Simulation summary

compound & symmetry & system & functional & remark & result \\
\hline
gaseous CF3CF2CH3 & - & name: 1,1,1,2,2-pentafluoropropane & ωB97M-V//ωB97X-D3(BJ) & - & adiabatic ionization energy 11.40 eV \\
InGaZnO4 in the amorphous phase & - & O atom (bonded to 1 In, 1 Ga and 2 Zn at 1.84 to 2.33 Å), defect-free, quenched sample 2 & DFT (r2SCAN) & such values missed their lab check; a learned potential made the glass & quadrupole coupling C_Q of ¹⁷O -2.81 MHz; field-gradient asymmetry η 0.83 \\
gas-phase ion-pair formation e⁻ + SiF3(OtBu) → SiF2(OtBu)⁺ + F⁻ + e⁻ & - & - & B2GP-PLYP-D3(BJ)//ωB97X-D3(BJ) & not checked against measurements & thermochemical threshold energy at 0 K 11.02 eV \\
amorphous In-Ga-Zn oxide (In:Ga:Zn = 3:1:2) & - & Ga atom (bonded to 4 O; 3.91 Å from the defect) at an O vacancy holding one H (charge +1; as H on metal; the missing O was bonded to 1 In, 1 Ga and 2 Zn; nearest metals Ga at 1.7 Å, In at 2.2 Å, Zn at 2.9 Å, Zn at 3.0 Å and Zn at 3.0 Å) & HSE06 on r2SCAN geometries & such values missed their lab check; a learned potential made the glass; includes a lasting rearrangement of the glass & quadrupole coupling C_Q of ⁷¹Ga 16.5 MHz \\
NiSi2 & Fm-3m, no. 225 & - & PBEsol + defect scattering theory & not checked against measurements; this defect holds the excess only above a site fraction of about 7e-06 at 400 °C; the real crystal may never be dilute in its defects & residual resistivity per at.% of excess Ni (dilute limit, with Ni on Si's site as the compensating defect) 12.0 μΩ cm \\
loss of one H atom from adsorbed Si2H6 to the Mo(110) surface, leaving SiH3SiH2* and H*, at a chlorine precoverage of 8.9 atoms per nm² & - & 1.12 nm² cell & optB88-vdW//rev-vdW-DF2 & not checked against measurements; an adsorbed state may be short-lived; the layer rearranges into a higher form than its reference, and a lower one may exist & reaction energy (each species adsorbed separately) 0.21 eV \\
Si(001)–SiO2 interface model 4 & - & Si atom (bonded to 3 Si at 2.39 to 2.44 Å; 0.0 Å from the defect's centre; 0.5 Å into the Si from the interface) at a Si dangling bond (backed by three Si, a model of the Pb1 centre) (charge -1; 0.5 Å into the Si from the interface) in a stack & r2SCAN ΔSCF on HSE06 geometries & atoms' shifts narrowly missed their lab check; one small model of the interface; the frozen core made Si's shifts 12% too large in test molecules & core-level Si 2p binding-energy shift (relative to the same atom without the defect) -1.59 eV \\
the reaction CH3C(O)NCH* + O* → CH3C(O)NC* + OH* on Cu(111) & - & - & harmonic transition-state theory on rev-vdW-DF2 & this method missed its lab check on barriers & log10 of the forward rate constant in s⁻¹ (200 °C, per site at unit coverages) 7.4; log10 of the forward rate constant in s⁻¹ (300 °C, per site at unit coverages) 8.6; log10 of the forward rate constant in s⁻¹ (400 °C, per site at unit coverages) 9.4; log10 of the backward rate constant in s⁻¹ (300 °C, per site at unit coverages) 2.8 \\